Simulation summary

OFR2 predicts that Al4 Ga1 Si1 Y2 (Amm2, orthorhombic) (under biaxial strain of -1.5% in the (001) plane) has a calculated bandgap of 0.00 eV. HSE06 predicts that ScNb2O6 (P21) has a calculated bandgap of 0.00 eV. HSE06+D3 gives As1 F6 N1 S2 (C2/m, monoclinic) a calculated bandgap of 3.55 eV. PBEsol+DMFT gives Ba2 Ca1 Ru1 Se6 (I4/m, tetragonal) (under biaxial strain of -2.4% in the (001) plane) a calculated bandgap of 0.00 eV. LDA predicts that SnHf2SSe5 (Cm) has a calculated bandgap of 0.28 eV. HSE06 predicts that Ga2 Mo1 O8 Sb1 (Cmmm, orthorhombic) (remark: not the ground state) has a calculated bandgap of 2.19 eV. Measurements on unstrained Bi2O3 (α, P21/c) find a band gap of 2.84 eV (powder). HSE06 gives bismuth oxide (P31c, trigonal) (under biaxial strain of -1.2% in the (0001) plane) a calculated bandgap of 2.43 eV. vdW-DF-cx predicts that AlMo5 (Cmmm) (+1.5% biaxial strain in the (010) plane) has a calculated bandgap of 0.00 eV. CAM-B3LYP gives Ag2 Cd1 S1 Si1 Te3 (Cm, monoclinic) (Cm ordering, 50% unlike pairs) a calculated bandgap of 4.04 eV. r2SCAN predicts that Hf2PdNi3Al2 (P3m1) (-1.5% uniaxial strain along [11-20], other dimensions held) has a calculated bandgap of 0.00 eV. rVV10 predicts that Ga2 Sc2 Se3 Te3 (P2/m, monoclinic) has a calculated bandgap of 0.00 eV. HSE06 predicts that WSn3S7Te (Pm) has a calculated bandgap of 0.00 eV.